DFT results

| Formula | Symmetry | Case | Theory | Electron band mass [m₀] |
|---|---|---|---|---|
| cubic BaBi2O4 | Fd-3m | in the BaLu2O4 lattice | LAK | 0.42 |